1. rhombohedral F6MgNi (space group R-3, rhombohedral), compare: mixture: RPBE against the same mixture E_RPBE(compound) − E_RPBE(competing-phase mixture) -80 meV per atom
2. monoclinic CaNaO4Sb (space group P2/m, monoclinic), compare: mixture: RPBE against the same mixture E_RPBE(compound) − E_RPBE(competing-phase mixture) -1 meV per atom